{"compound": "tetragonal CsKPdH₄", "space_group": "I4̄m2, No. 119", "system": "Rb at the Cs position (RbCs), sublattice concentration 1/4", "method": "r2SCAN+D3(BJ)", "substitution energy [eV]": -0.1}
{"compound": "trigonal Hf₂NiCu₃Al₂", "space_group": "P3m1, No. 156", "system": "Zr at the Hf position (ZrHf) (14-fold site), sublattice concentration 1/8", "method": "DFT-PBEsol", "substitution energy [eV]": -0.1}
{"compound": "γ-MoC", "system": "Lu at the Mo position (LuMo), sublattice concentration 1/18", "method": "PET-OMat-S (machine-learned potential)", "substitution energy [eV]": 1.8}
{"compound": "Sr3Pt7Au2", "space_group": "C2/m", "system": "Ag substituting for Au, 1 in 6", "method": "DFT (r2SCAN)", "substitution energy [eV]": 0.2}
{"compound": "triclinic MoReSn₂S₈", "space_group": "P1, No. 1", "system": "Sb at the Sn position (SbSn) (site 1 of 2), sublattice concentration 1/6", "method": "OFR2", "remark": "doubtful: it includes the strain energy of another functional's geometry", "substitution energy [eV]": 0.5}
{"compound": "InGa3P2As2", "space_group": "Amm2", "system": "S substituting for As, 1 in 8", "method": "DFT (r2SCAN)", "substitution energy [eV]": 0.4}
{"compound": "YVO4", "space_group": "I41/amd", "system": "Zn substituting for V, 1 in 8", "method": "DFT (LDA)", "remark": "doubtful: it includes the strain energy of another functional's geometry", "substitution energy [eV]": 10.8}
{"compound": "triclinic K₂PbSeTe", "space_group": "P1̄, No. 2", "system": "Au at the Pb position (AuPb), sublattice concentration 1/6", "method": "DFT (r2SCAN)", "substitution energy [eV]": 1.2}